Simulation summary

- reaction 1/2 [RhCl(PF3)2]2(g) + 1/2 H2O(g) → Rh(s) + 2 PF3(g) + 1/4 O2(g) + HCl(g): optB88-vdW//rev-vdW-DF2 (remark: this method missed its lab check, putting depositions too far uphill) reaction free energy with each gas at 1 bar (300 °C) 0.06 eV
- Mo(PF3)6(g) + 2/3 Si3H8(g) → MoSi2(s) + 6 PF3(g) + 8/3 H2(g): optB88-vdW//rev-vdW-DF2 (remark: this method missed its lab check, putting depositions too far uphill) reaction free energy with each gas at 1 bar (200 °C) -3.73 eV, reaction free energy with each gas at 1 bar (300 °C) -4.73 eV, reaction free energy with each gas at 1 bar (400 °C) -5.73 eV